Computed values

Q: What does GFN1-xTB (tight binding) give for Ga3AlO6 (Cm) (+2.4% uniaxial strain along [100])?
A: The total energy per atom referenced to zero strain is 2.163 meV/atom and the uniaxial tensile stress (negative in compression) is 2.563 GPa.

Task: estimate the rigid-ion Morse (force field) result for gahnite (zinc aluminate) (under uniaxial strain of +1.5% in the [111] direction).
Answer: total energy per atom referenced to zero strain 2.118 meV/atom and uniaxial tensile stress (negative in compression) 4.867 GPa

Task: estimate the PBE result for Ca3 Cl2 Cu2 O4 (I4/mmm) ((001) biaxial strain, ε_∥ = +1%, ε_⊥ = 0).
Answer: total energy per atom referenced to zero strain 2.298 meV/atom and mean in-plane normal stress in the tension-positive convention 2.680 GPa

Task: estimate the MACE-MPA-0+D3(BJ) (machine-learned potential) result for ordered In0.75Ga0.25Se (P3m1) (+1% (11-20) biaxial strain).
Answer: total energy per atom referenced to zero strain 1.071 meV/atom and mean in-plane normal stress in the tension-positive convention 0.580 GPa

Q: What does PET-OMAD-S (machine-learned potential) give for ordered Mg0.5Zn0.5O (Cmmm) (-0.8% (001) biaxial strain)?
A: The total energy per atom referenced to zero strain is 0.603 meV/atom and the mean in-plane normal stress in the tension-positive convention is -0.955 GPa.

Task: estimate the PBEsol result for anatase hafnium(IV) oxide (+0.5% (001) biaxial strain).
Answer: total energy per atom referenced to zero strain 0.591 meV/atom and mean in-plane normal stress in the tension-positive convention 1.496 GPa

Task: estimate the GFN1-xTB (tight binding) result for wurtzite GaN (P63mc) (+3% biaxial strain in the (0001) plane, other dimensions held).
Answer: total energy per atom referenced to zero strain 16.07 meV/atom and mean in-plane normal stress in the tension-positive convention 6.143 GPa

Task: estimate the EAM (force field) result for Co1 Fe3 Ni4 Pd4 (Pmm2) ((001) biaxial strain, ε_∥ = +1.6%, ε_⊥ = 0).
Answer: total energy per atom referenced to zero strain 6.421 meV/atom and mean in-plane normal stress in the tension-positive convention 4.941 GPa

Task: estimate the SevenNet-l3i5 (machine-learned potential) result for Ge1 In2 O7 Si1 (Cm) (shear strain of +1.5% between the [100] and [010] directions).
Answer: total energy per atom referenced to zero strain 0.408 meV/atom and stress in shear 0.675 GPa

Q: What does r2SCAN give for Al1 Cu1 O6 Ti2 (R3) (-1.2% (0001) biaxial strain)?
A: The total energy per atom referenced to zero strain is 4.131 meV/atom and the mean in-plane normal stress in the tension-positive convention is -5.707 GPa.

Q: What does PBEsol give for Ge7Si (Cmm2) (-1% biaxial strain in the (001) plane)?
A: The total energy per atom referenced to zero strain is 2.439 meV/atom and the mean in-plane normal stress in the tension-positive convention is -1.741 GPa.

Q: What does PBEsol give for ordered Cd0.5Zn0.5O (P3m1) (under uniaxial strain of +1.5% in the [0001] direction, other dimensions fixed)?
A: The total energy per atom referenced to zero strain is 1.734 meV/atom and the uniaxial tensile stress (negative in compression) is 2.936 GPa.